Simulation summary

We ran DFT (r2SCAN) on Ba<sub>3</sub>SrRe<sub>2</sub>O<sub>9</sub> (space group P-3m1, No. 164) and found that its density is 7.60 g/cm³, its decomposition energy ΔE<sub>d</sub> (compound minus competing phases) is 22 meV/atom, its E<sub>coh</sub> is 5.76 eV/atom and its electronic density of states at the Fermi level N(E<sub>F</sub>) is 0.11 per eV per atom.
When Zr<sub>3</sub>WN<sub>6</sub> (space group Ia-3, No. 206) is calculated with DFT (r2SCAN), the density is 7.21 g/cm³ and the E<sub>coh</sub> is 6.77 eV/atom.